First-principles data

When the gas-phase dissociation ZrCpCl⁺ → ZrCl + Cp⁺ is calculated with ωB97M-V//ωB97X-D3(BJ) (remark: not checked against measurements; a ground state's spin is unsure), the ΔE_diss(0 K) is 7.09 eV.
We ran ωB97M-V//ωB97X-D3(BJ) on GaCl(NH2)⁺ → Ga(NH2)⁺ + Cl (gas phase) (remark: not checked against measurements) and found that its ΔE_diss(0 K) is 3.46 eV.
We ran ωB97M-V//ωB97X-D3(BJ) on the gas-phase dissociation GaH2(NMe2)⁻ → GaH(NMe2) + H⁻ (remark: not checked against measurements; the ion is at best metastable) and found that its ΔE_diss(0 K) is 2.68 eV.
We ran ωB97M-V//ωB97X-D3(BJ) on the gas-phase dissociation VMe2⁻ → VMe + CH3⁻ (remark: not checked against measurements) and found that its ΔE_diss(0 K) is 2.98 eV.
We ran ωB97M-V//ωB97X-D3(BJ) on the gas-phase dissociation Hf(NMe2)2(OEt)⁻ → Hf(NMe2)(OEt) + NMe2⁻ (remark: not checked against measurements) and found that its ΔE_diss(0 K) is 3.36 eV.
When the gas-phase dissociation SnMe2F⁺ → SnMeF + CH3⁺ is calculated with ωB97M-V//ωB97X-D3(BJ) (remark: not checked against measurements), the ΔE_diss(0 K) is 3.98 eV.
When CF2I⁻(g) → CF2⁻(g) + I(g) is calculated with ωB97M-V//ωB97X-D3(BJ) (remark: not checked against measurements), the ΔE_diss(0 K) is 3.03 eV.
We ran ωB97M-V//ωB97X-D3(BJ) on the gas-phase dissociation Ru(NH2)3⁻ → Ru(NH2)2⁻ + NH2 (remark: not checked against measurements; a structure keeps a stray imaginary mode) and found that its ΔE_diss(0 K) is 2.73 eV.
We ran ωB97M-V//ωB97X-D3(BJ) on the gas-phase dissociation GaCl3(thf)⁺ → GaCl2(thf)⁺ + Cl (thf: tetrahydrofuran) (remark: not checked against measurements) and found that its ΔE_diss(0 K) is 0.79 eV.
We ran ωB97M-V//ωB97X-D3(BJ) on the gas-phase dissociation MoO(OMe)⁺ → MoO⁺ + OCH3 (remark: not checked against measurements; a ground state's spin is unsure) and found that its ΔE_diss(0 K) is 4.38 eV.
When the gas-phase dissociation CuH(dmap)⁺ (rearranged) → Cu(dmap) + H⁺ (dmap: 1-dimethylamino-2-propoxo) is calculated with ωB97M-V//ωB97X-D3(BJ) (remark: not checked against measurements), the ΔE_diss(0 K) is 10.58 eV.
When the gas-phase dissociation SnH2Et⁻ → SnH2⁻ + C2H5 is calculated with ωB97M-V//ωB97X-D3(BJ) (remark: not checked against measurements), the ΔE_diss(0 K) is 2.15 eV.